Simulation summary

Task: estimate the r2SCAN+rVV10 with HSE06 band edges result for Ag(111) on In2O3(110) (bixbyite structure).
Answer: n-type Schottky barrier height 0.19 eV
Experimentally, Ag on In2O3 has a Schottky barrier for electrons of 0.22 eV (single crystal, melt-grown, cleaved in ultrahigh vacuum).

Task: estimate the r2SCAN+rVV10 with HSE06 band edges result for La(111)/AlF3(11−20) (rhombohedral trifluoride type).
Answer: n-type Schottky barrier height 2.42 eV

Q: What does r2SCAN+rVV10 with HSE06 band edges give for a Pm-3m YbPd(111)/P63mc CdSe(10-10) stack (remark: this method failed a lab check: a barrier's change between two metals on one substrate)?
A: The n-type Schottky barrier height is -0.02 eV and the p-type Schottky barrier height is 1.48 eV.

Task: estimate the r2SCAN+rVV10 with HSE06 band edges result for the Al(110)/1L InSe junction (remark: this method failed a lab check: a barrier's change between two contacts, against spectra).
Answer: n-type Schottky barrier height 0.141 eV and p-type Schottky barrier height 2.271 eV